{"compound": "In₂GaSe₄", "system": "sheet, strained +1.5% along both in-plane axes", "method": "PBEsol", "calculated band gap [eV]": 0.00}
{"compound": "Ga4AsSb3", "space_group": "Amm2", "system": "+1% uniaxial strain along [010]", "method": "SevenNet-0+D3(BJ) (machine-learned potential)", "volume [Å³/atom]": 27.3}
{"compound": "Sc₂In₂GaN₅", "space_group": "R3m", "system": "(0001)-plane biaxial strain: +1.5%", "method": "BLYP", "mean electron effective mass [m_e]": 0.15}
{"compound": "LaAgO₂", "space_group": "R-3m", "system": "uniaxial strain ε = +2% along [0001]", "method": "r²SCAN", "calculated band gap [eV]": 3.17}
{"compound": "WMoS₂Te₂", "space_group": "P-6m2", "system": "(10-10)-plane biaxial strain: +1.6%", "method": "rev-vdW-DF2", "volume [Å³/atom]": 22.1}
{"compound": "NaMnO₂", "space_group": "P-1", "method": "PBEsol", "lattice constant a [Å]": 2.831, "lattice constant b [Å]": 3.177, "lattice constant c [Å]": 5.512, "density [g/cm³]": 4.270, "mean distance to the nearest neighbour [Å]": 2.013, "expt.": "NaMnO2 (β, Pmmn): density = 4.2 g/cm³"}
{"compound": "Y₂Ni₃AsCl", "space_group": "R3m", "method": "MACE-MPA-0 (machine-learned potential)", "formation energy [eV/atom]": -0.62}
{"compound": "ordered PdGe₀.₂₅Si₀.₇₅", "space_group": "Pm", "system": "lattice fixed to that of Ni₄GeSi₃", "method": "PW91", "calculated band gap [eV]": 0.00}